Computed values

lutetium nitride (LuN) in Fm-3m, (001) slab, 11.8 Å film by DFT-LDA (remark: doubtful: it includes the strain energy of another functional's geometry) -> E_surf 1.47 J m-2
MoTi in Cmmm, (100) slab, 11.1 Å film by optB86b-vdW (remark: doubtful: it includes the strain energy of another functional's geometry) -> E_surf 2.79 J m-2
LiAsSe2 in C2/m, (110) slab, 16.2 Å film by DFT (PBEsol) -> E_surf 0.17 J m-2
PdPtSi2 in Pmc21, (010) slab, 18.0 Å film by WC (remark: doubtful: it includes the strain energy of another functional's geometry) -> E_surf 2.19 J m-2
SnTiO4 in Cmmm, (010) slab, 10.0 Å film by DFT-LDA -> E_surf 1.06 J m-2
Hf4N3 in I4/mmm, (100) surface, 9.1 Å film by PET-OMat-S (machine-learned potential) -> E_surf 1.60 J m-2
Al3Ga2P2As3 in Imm2, (100) slab, 4.0 Å film by PET-OMat-S+D3(BJ) (machine-learned potential) -> E_surf 0.81 J m-2
Ga2In2PAs3 in Cm, (010) slab, 4.1 Å film by PW91 (remark: doubtful: it includes the strain energy of another functional's geometry) -> E_surf 0.39 J m-2
MoW in Cmmm, (100) slab, 7.9 Å film by MACE-MPA-0 (machine-learned potential) -> E_surf 3.64 J m-2
Zn2SSe in Cm, (010) slab, 5.8 Å film by DFT-LDA (remark: doubtful: it includes the strain energy of another functional's geometry) -> E_surf 0.64 J m-2
Cu2ScN2Cl in P-6m2, (11-20) slab, 9.5 Å film by PET-MAD-S 1.6 (machine-learned potential) -> E_surf 0.69 J m-2
GaAlN2 in R3m, (11-20) surface, 4.7 Å film by DFT (PBEsol) -> E_surf 2.26 J m-2
InGaAlN3 in Cm, (010) surface, 9.7 Å film by PET-OMat-S (machine-learned potential) -> E_surf 1.63 J m-2
niobium diarsenide (NbAs2) in C2/m, (010) slab, 6.8 Å film by DFT (PBE) -> E_surf 1.50 J m-2
InGa2Sb3 in I-4m2, (100) surface, 4.4 Å film by PET-MAD-S 1.6 (machine-learned potential) -> E_surf 0.43 J m-2
TiZrGe2 in Amm2, (010) slab, 7.7 Å film by DFT (PBEsol) (remark: doubtful: it includes the strain energy of another functional's geometry) -> E_surf 1.76 J m-2